{"compound": "LiTcO2F4", "space_group": "P-421m", "method": "r²SCAN+rVV10 shifted to the HSE06 gap", "direct optical absorption onset E_onset at 1 μm⁻¹ [eV]": 4.23, "theoretical offset of the absorption onset above the band gap [eV]": 0.05, "direct optical absorption onset E_onset at 10 μm⁻¹ [eV]": 4.25, "α_dir(589 nm) [per μm]": 0.00, "ideal solar cell efficiency η (thickness L = 0.5 μm, direct absorption) [%]": 0.0}